Calculations on BaCoO2H (space group P4/mmm) with PBEsol+DMFT yield a largest long-lived d-shell local moment in the paramagnetic state of 2.013 μ_B and an instantaneous d-shell moment (maximum over sites) of 2.334 μ_B.
With PBEsol+DMFT, we obtain for MnFe4Pt3 (space group Pm) a largest long-lived d-shell local moment in the paramagnetic state of 2.436 μ_B and an instantaneous d-shell moment (maximum over sites) of 3.001 μ_B.
Calculations on H4MnNBr3 (space group P63) (on the lattice of H4FeNBr3) with PBEsol+DMFT yield a largest long-lived d-shell local moment in the paramagnetic state of 4.851 μ_B and an instantaneous d-shell moment (maximum over sites) of 4.866 μ_B.
With PBEsol+DMFT, we obtain for monoclinic intermetallic FeCo₄Ni₈ (space group C2/m) (at 8 GPa) a largest long-lived d-shell local moment in the paramagnetic state of 2.069 μ_B and an instantaneous d-shell moment (maximum over sites) of 2.487 μ_B.
Calculations on hexagonal intermetallic TiVIr₆ (space group P6̄m2) (at 5 GPa) with PBEsol+DMFT yield a largest long-lived d-shell local moment in the paramagnetic state of 0.121 μ_B, an instantaneous d-shell moment (maximum over sites) of 1.824 μ_B and a quasiparticle mass renormalization of 1.043.
Calculations on tetragonal SrFe₂Se₄ (strontium iron selenide) (space group I4/m) with PBEsol+DMFT yield a largest long-lived d-shell local moment in the paramagnetic state of 1.013 μ_B, an instantaneous d-shell moment (maximum over sites) of 2.066 μ_B and a quasiparticle mass renormalization of 2.185.
With PBEsol+DMFT, we obtain for cubic intermetallic CrCu₃ (space group Pm3̄m) (on the lattice of CrIr3) a largest long-lived d-shell local moment in the paramagnetic state of 4.362 μ_B and an instantaneous d-shell moment (maximum over sites) of 4.441 μ_B.
Calculations on cubic intermetallic VMnFeGa (space group F4̄3m) (+1.2% uniaxial strain along [111]) with PBEsol+DMFT yield a largest long-lived d-shell local moment in the paramagnetic state of 0.709 μ_B, an instantaneous d-shell moment (maximum over sites) of 2.049 μ_B and a quasiparticle mass renormalization of 1.631.
Calculations on Hf4Mo (space group R-3m) (on the lattice of Ta4Mo) with PBEsol+DMFT yield a largest long-lived d-shell local moment in the paramagnetic state of 0.093 μ_B, an instantaneous d-shell moment (maximum over sites) of 1.683 μ_B and a quasiparticle mass renormalization of 1.018.
Calculations on monoclinic TiPt₃S₈ (titanium platinum sulfide) (space group C2/m) with PBEsol+DMFT yield a largest long-lived d-shell local moment in the paramagnetic state of 0.034 μ_B and an instantaneous d-shell moment (maximum over sites) of 1.421 μ_B.
Calculations on trigonal CuAlF₆ (copper aluminum fluoride) (space group P3̄) with PBEsol+DMFT yield a largest long-lived d-shell local moment in the paramagnetic state of 1.805 μ_B and an instantaneous d-shell moment (maximum over sites) of 1.851 μ_B.
With PBEsol+DMFT, we obtain for trigonal NbGe₂O₆ (space group P3̄1m) a largest long-lived d-shell local moment in the paramagnetic state of 0.720 μ_B, an instantaneous d-shell moment (maximum over sites) of 1.482 μ_B and a quasiparticle mass renormalization of 2.533.